Computed values

the coincidence interface of Mo(110) with N-terminated wurtzite AlN(000-1), matched at 6:5 surface cells, rotated by 19.5°, AlN strained by 1.4% and -0.6%; GGA-PBEsol (remark: not checked against measurements; an idealized interface); energy per unit area to cleave the Mo just behind its interfacial layer 5.84 J/m^2